wurtzite AlN doped with 4.17% B on the cation sites, (0001) growth plane, +2% biaxial strain, one quasi-random Al46B2N48 simulation cell, free of domain walls
functional: DFT-PBEsol
remark: the same calculation in r2SCAN+rVV10 missed its lab check
piezoelectric constant d33,f of a clamped film (along its normal): 6.59 pm/V

aqueous cleavage of the Si-C bond of Si(OH)3-C≡CH (a cluster model of a low-k film, as made or after a plasma) by water, pure water, 3 explicit water molecules added, via the associative pathway
functional: DLPNO-CCSD(T)/CBS//B3LYP-D4 plus ωB97M-V/SMD solvation
remark: this method missed its lab check; the change with temperature is unreliable
log10 of the Eyring rate per bond in s⁻¹ (80 °C, in pure water): -6.1
log10 of the Eyring rate per bond in s⁻¹ (160 °C, in pure water): -4.3

the reaction Al(CH3)2Cl* + TiF4* → Al(CH3)2ClF* + TiF3* on Al-terminated Al3Ti(110)
functional: harmonic transition-state theory on rev-vdW-DF2
remark: this method missed its lab check on barriers; an adsorbate has partly split; only an estimate, as no saddle converged
log10 of the forward rate constant in s⁻¹ (200 °C, per site at unit coverages): 0.9
log10 of the forward rate constant in s⁻¹ (300 °C, per site at unit coverages): 2.8
log10 of the forward rate constant in s⁻¹ (400 °C, per site at unit coverages): 4.2

HCl on θ = 0.25 ML O (hcp hollows, 2×2) on Ru(0001), 0.99 intact molecules per nm²
functional: vdW-DF2
remark: at best metastable, as a reacted form is lower in r2SCAN+rVV10
shortest bond from adsorbate Cl to surface Ru: 2.83 Å

alpha-quartz germanium dioxide, substitutional N impurity at the O site (NO), energetically preferred configuration in each charge state
functional: DD-r²SCAN
remark: not checked against measurements
relaxation volume (charge -1, Fermi level at the valence band top): 1.0 Å³
relaxation volume (charge -1, Fermi level at the conduction band bottom): -6.5 Å³
slope of the formation energy with tensile biaxial strain in the (001) plane (charge -1, Fermi level at the valence band top): -6 meV/%
slope of the formation energy with tensile strain under uniaxial stress along [100] (charge -1, Fermi level at the valence band top, minimum over orientations): -7 meV/%
slope of the formation energy with tensile strain under uniaxial stress along [100] (charge -1, Fermi level at the valence band top, maximum over orientations): 7 meV/%

anatase-phase TiO2 with 1 Be substituted for Ti and 2 H inserted interstitially in a cell of 8 formula units, energetically preferred among sampled configurations, mechanically free, P1 structure, axes a ≤ b of the anatase parent cell
functional: DFT-PBEsol
remark: the same calculation in PBEsol on the r2SCAN+rVV10 structure missed its lab check
optical permittivity along a: 6.37
optical permittivity along b: 5.86
optical permittivity along c: 5.58

solid Ni(C4H7N2O2)2 (C4H7N2O2 has SMILES CC(=N[O-])C(C)=NO), molecular crystal, space group C2/c
functional: rev-vdW-DF2
remark: this method missed its lab check on differences between like compounds; the crystal has an imaginary mode
change in zero-point energy on sublimation: -4.9 kJ/mol

amorphous SiO2 with 4.1 OH/nm², reaction [C8H11O2Si]* + Mo(CO)6 → [C8H11O2Si]Mo(CO)5* + CO at a full inhibitor layer of trimethoxy(phenyl)silane (bound by SiPh(OMe)3 + H* → SiC8H11O2* + CH4O; 2.1 per nm²), less one molecule per cell,, 1.45 nm² supercell
functional: ωB97M-V//r²SCAN+rVV10
remark: not checked against measurements; one patch of a glass that a learned potential made; the reference layer relaxed to a lower form; the slab has a lower form
transition-state energy (relative to the separated reactants): 0.81 eV
activation barrier (from the adsorbed state): 1.57 eV
reaction energy (from the separated reactants to the adsorbed products): 0.22 eV
reaction energy (from the separated reactants to the separated products): 0.41 eV

IGZO (InGaZnO4) in No. 10, substitutional Sn impurity at the In site next to a Ga monovacancy (SnIn–VGa), cations ordered, energetically most favourable configuration at each charge
functional: DFT (r2SCAN)
remark: not checked against measurements
relaxation volume (charge -2, Fermi level at the valence band top): 0.9 Å³
relaxation volume (charge -2, Fermi level at the conduction band bottom): -5.4 Å³
slope of the formation energy with tensile biaxial strain in the (001) plane (charge -2, Fermi level at the valence band top): -146 meV/%
slope of the formation energy with tensile strain under uniaxial stress along [100] (charge -2, Fermi level at the valence band top): -12 meV/%

interstitial O2 in amorphous InGaZnO_x (In:Ga:Zn = 5:1:6), charge -1, as a superoxide ion, with O bonded to Zn at 2.01 Å, and O bonded to In at 2.34 Å
functional: DFT (r2SCAN)
remark: a learned potential made the glass
O-O bond length: 1.324 Å
highest harmonic wavenumber of the defect's atoms, with the host held: 1175 cm-1
mean Bader charge of that O: -0.42 e

gaseous MoMeF4⁻, triplet, anion of: tetrafluoro(methyl)molybdenum
functional: ωB97X-D3(BJ)
zero-point energy: 1.177 eV

tausonite (strontium titanate), substitutional C impurity at the Sr site (CSr), chemical potentials referenced to the elemental phases
functional: r²SCAN with HSE06 band edges
remark: not checked against measurements
formation energy with Fermi level in mid gap: 5.71 eV
most stable charge with Fermi level in mid gap: 2 e